Calculated properties

amorphous InGaZnO4 quenched at 3 K/ps, Ga atom (bonded to 5 O; 1.66 Å from the defect) at an O vacancy (charge +2; the missing O was bonded to 3 Ga; nearest metals Ga at 1.7 Å, Ga at 2.1 Å, Ga at 2.7 Å, Ga at 2.7 Å and In at 3.3 Å); r2SCAN (remark: such values missed their lab check; a learned potential made the glass; includes a lasting rearrangement of the glass); quadrupole coupling C_Q of ⁷¹Ga: -10.7 MHz; field-gradient asymmetry η: 0.65